Calculated properties

the (110) tetragonal TaCoCuAl surface (P4mm, No. 99) (4.0 Å film) was studied in PBEsol, where its vacuum work function equals 4.54 eV.
Within MACE-MPA-0 (machine-learned potential), tetragonal Cd4Zr3ScBi4 (I-42m, No. 121) is found to have a formation energy from the elements of -0.24 eV atom⁻¹.
tetragonal Cr8Co (I4/mmm, No. 139) was studied in PBEsol+DMFT, where its maximum PM-phase persistent d-shell moment equals 0.862 μ_B, its maximum instantaneous local moment of a d shell equals 1.990 μ_B and its effective mass enhancement equals 1.713.
the (11-20) hexagonal BeHfSi surface (P6_3/mmc, No. 194) (7.4 Å film) was studied in LDA, where its vacuum work function equals 4.84 eV.
Neutral C on the Ge site (site 3 of 6) in monoclinic Ge6Si5C3 (Cm, No. 8) (28-atom cell) was studied in r2SCAN+SOC, where its DOS within ~0.4 eV of E_F equals 0.050 states/eV per atom.
orthorhombic La6Pd12PtZn4 (Amm2, No. 38) (middle pair) was studied in HISS (remark: doubtful: it includes the strain energy of another functional's geometry), where its defect–defect interaction energy (negative if attractive) equals 0.545 eV.
A neutral Au-on-Ge antisite (site 1 of 2) in Y8AuGe5 (I-4) (28-atom cell) was studied in r2SCAN, where its DOS within ~0.4 eV of E_F equals 0.636 states/eV per atom.
Within r2SCAN, TiPt9Pd2 (P4/mmm) is found to have a lattice parameter along the a axis of 3.920 Å and a cell parameter along the c axis of 11.81 Å.